{"compound": "Sr5Ti4O13 in the Ruddlesden-Popper structure", "system": "stress-free, space group Ccc2, the ideal Ruddlesden-Popper cell's axes a ≤ b", "method": "PBEsol", "remark": "the same calculation in PBEsol on the r2SCAN+rVV10 structure missed its lab check", "ε_∞ along a": 5.86, "ion-clamped dielectric constant along b": 5.86, "high-frequency relative permittivity parallel to the c axis": 5.67}
{"compound": "Al/P co-substituted anatase TiO2 with 1 Al and 1 P on the Ti sublattice per 16 f.u.", "system": "lowest arrangement found, stress-free", "method": "HSE06 on r2SCAN+rVV10 geometries", "remark": "the same calculation in r2SCAN+rVV10 missed its lab check; the rutile cell can't hold a distortion that may lower it; these methods wrongly put other TiO2 phases below rutile", "ΔE vs. rutile [meV per formula unit]": -70.6}
{"compound": "Pt_5 cluster on 1L-WSe2", "system": "lowest heaped or upright form", "method": "r2SCAN+rVV10", "shortest Pt-Pt bond length in the cluster [Å]": 2.53, "closest contact with a surface Se atom [Å]": 2.34, "q_B(cluster) [e]": -0.33, "net spin magnetisation of the cluster by Hirshfeld partitioning [Bohr magnetons]": 1.8, "adhesion energy from a single-point free-cluster reference at the supported geometry (positive if bound) [eV]": 4.49}
{"compound": "rutile SnO2", "space_group": "P42/mnm", "system": "Al on Sn's site next to F on O's site, in its lowest form at each charge", "method": "HSE06", "remark": "not checked against measurements", "lowest eigenvalue of the elastic dipole tensor in charge state 0 (positive for lattice expansion) [eV]": -15.8, "median of the three elastic dipole tensor eigenvalues for the defect with charge 0 (positive when the crystal tends to expand) [eV]": -12.8, "largest principal value of the elastic dipole tensor in charge state 0 (positive for lattice expansion) [eV]": 0.2}
{"compound": "beta-Ga2O3", "space_group": "C2/m", "system": "Al-on-Ga substitution (Al(Ga)), tetrahedral Ga site, neutral, averaged over directions", "method": "HSE06 (partly with r2SCAN force constants) + T-matrix and Boltzmann transport", "remark": "the same calculation in r2SCAN missed its lab check", "defect concentration at which κ_latt(300 K) is 10% below its defect-free value [cm⁻³]": 3.4e+20}
{"compound": "non-crystalline HfO2 carrying 6.7 OH per nm² of surface", "system": "surface Hf atom (bonded to 6 O, and to C of the adsorbate; 3.3 Å below the adsorbate-free surface's top heavy atom) beside intact adsorbed CO, coverage 0.84 per nm²", "method": "PBEsol ΔSCF on r2SCAN+rVV10 geometries", "remark": "its lab check passed, but had no case like this; one small patch, and a learned potential made the glass; less sure for a transition metal in a compound", "E_B(Hf 4f7/2) − E_B(substrate Hf 4f7/2) [eV]": 0.26}
{"compound": "Os2Al3", "space_group": "I4/mmm", "system": "vacancy-mediated Al self-diffusion jump, 2.68 Å jump with fractional vector -0.5, -0.5, 0.11, from the 4e Al site to an equivalent one", "method": "r²SCAN", "remark": "not checked against measurements", "activation barrier for the jump [eV]": 0.99}
{"compound": "gas-phase reaction NbPhF4 → NbF4 + Ph", "method": "a collision-limit estimate on r2SCAN-D4//PBE0-D3(BJ)", "remark": "not checked against measurements", "log10 of an upper bound on the high-pressure rate constant in s⁻¹ at 200 °C": -10.3, "log10 of an upper bound on the high-pressure rate constant in s⁻¹ at 300 °C": -5.0, "log10 of an upper bound on the high-pressure rate constant in s⁻¹ at 400 °C": -1.3}
{"compound": "ZnEt2 adsorbed on bare θ-TaN(0001), ending in Ta", "system": "coverage 1.12 per nm², intact", "method": "r2SCAN+rVV10", "remark": "this method missed its lab check; the surface is metastable, as it has a lower form; at best metastable, as a reacted form is lower in r2SCAN+rVV10", "E_ads (negative for stable adsorption) [eV]": -2.40}
{"compound": "a-Ta2O5", "system": "reaction Ta-O + H2 → Ta-H + H-O of one molecule with one Ta-O bond, at one 1.92 Å bond picked for a low transition state, with the attacked Ta bonded to 5 O, and the leaving O to 2 Ta at an angle of 132° to the bond", "method": "r2SCAN+rVV10", "remark": "a learned potential made the glass", "ZPVE contribution to the reactant-complex energy (w.r.t. the infinitely separated molecule and glass) [eV]": 0.18}
{"compound": "non-crystalline TiO2 with 4.1 surface OH groups per square nanometer", "system": "reaction O-H* + HfCl4 → O-HfCl3* + HCl at a full inhibitor layer of 3-hexyne (bound by hexyne + H* → C6H11*; 2.7 per nm²), 1.46 nm² cell, gas at 10 Pa", "method": "transition-state theory on HSE06-D3(BJ)//r2SCAN+rVV10", "remark": "not checked against measurements; one patch of a glass that a learned potential made; the rate leaves out the wait in a deeper state, so may be far too fast; the separated products may be too high; with estimated vibrations", "Arrhenius-form activation energy for release of the gaseous product from the surface at 250 °C [eV]": 0.54, "lg(k_des/s⁻¹) for gaseous product desorption, T = 250 °C": 10.6}
{"compound": "SiO2 on Si(001) (model 3)", "system": "O atom (bonded to 2 Si at 1.62 to 1.64 Å with an angle of 132°; 3.4 Å from the defect's centre; 1.6 Å into the Si from the interface) at a Si dangling bond (backed by three Si, a model of the Pb1 centre) (charge 0; spin moment 1 μB; 1.1 Å into the Si from the interface) in a stack", "method": "PBEsol ΔSCF on HSE06 geometries", "remark": "atoms' shifts narrowly missed their lab check; one small model of the interface", "ΔE_B^initial(O 1s) vs. the same atom without the defect [eV]": 0.01, "core-hole screening contribution to the O 1s shift with respect to the same atom in the absence of the defect [eV]": -0.08}